Computed values

[B3LYP] Ca3CrZr4(AsO4)8 (I-42m) (remark: the magnetic order is undecided): total magnetic moment per atom = 0.08 μB/atom
[optB86b-vdW] Hf₃Te₂ (I4/mmm), (001) surface plane: vacuum work function = 4.19 eV
[DFT-r2SCAN] ScTa3C4 (Cmmm), neutral C vacancy, C-rich: E_form = 0.79 eV
[the study of doping limits (r²SCAN, against HSE06's band edges)] chalcopyrite CuAlSe₂ (I-42d): EC − EF at the n-type doping limit = 1.14 eV, Fermi-level limit for hole doping, measured upward from the top of the valence band = -0.29 eV
[DFT-r2SCAN] Nb₄VGe₃ (I4/mcm): mass density = 8.29 g cm⁻³, energy relative to the most stable decomposition products = -7 meV atom⁻¹, E_coh = 5.80 eV atom⁻¹, density of states at the Fermi level = 0.34 per eV per atom
[DFT-r2SCAN] PrPt₂Si (Pnma): mass density = 12.40 g cm⁻³, energy relative to the most stable decomposition products = 66 meV atom⁻¹, density of states at the Fermi level = 0.31 per eV per atom
[DFT-r2SCAN] Hf₃TaGa₂ (Fmm2): E_f = -0.44 eV atom⁻¹
[DFT-r2SCAN] LuIr2 (Fd-3m): total magnetic moment per atom = 0.00 μB/atom
[DFT-PBEsol] Sc₁₆GaGe₇Se₃₂ (P-43m): cell volume per atom = 24.8 A^3/atom
[r²SCAN+rVV10] BaN₂ (C2/c): total magnetic moment per atom = 0.00 μB/atom
[r²SCAN+rVV10] RbTa(PO₄)₂ (C2/m): cell volume per atom = 15.3 A^3/atom
[r²SCAN+rVV10] Sr₂MgP₂ (Cmc2₁): cell volume per atom = 26.6 A^3/atom